DFT (PBEsol) predicts that tetragonal AlGa3Sr (space group I4mm) has a density of states N(E) averaged over approximately EF ± 0.4 eV of 0.245 states/eV per atom.